Calculated properties

| crystal | case | method | remark | result |
|---|---|---|---|---|
| bare (0001)-oriented ruthenium surface | surface Ru atom (bonded to 9 Ru, and to Cl and Ti of the adsorbate; 0.1 Å above the adsorbate-free surface's top heavy atom; one of 2 alike) beside the adsorbed product of the step TiCl3* → TiCl2* + Cl* (earlier: TiCl4 dissociates at its bond to Cl), coverage 0.99 per nm² | r2SCAN ΔSCF on r2SCAN+rVV10 geometries | its lab check passed, but had no case like this; the product may have lower forms | Ru 3d5/2 core-level binding energy relative to E_F (calibrated against one experimental peak) 279.74 eV; ΔBE(Ru 3d5/2) vs. the substrate peak -0.26 eV; Ru 3d5/2 core-level shift excluding final-state screening, relative to the same line of the substrate -0.20 eV; final-state (screening) contribution to the Ru 3d5/2 binding energy shift from the substrate line -0.06 eV |
| RuAl(110) (clean surface) | surface Ru atom (bonded to 6 Al and 4 Ru, and to Si and Cl of the adsorbate; 0.2 Å above the adsorbate-free surface's top heavy atom) beside reacted SiHCl3 (split into Cl2Si (on Ru), H (on Ru) and Cl (on Al and Ru)), coverage 1.00 per nm² | RPBE ΔSCF on r2SCAN+rVV10 geometries | its lab check passed, but had no case like this; its calibration, in a metal, may not carry over; other products may be lower | Ru 3d5/2 core-level binding energy relative to E_F (calibrated against one experimental peak) 279.00 eV |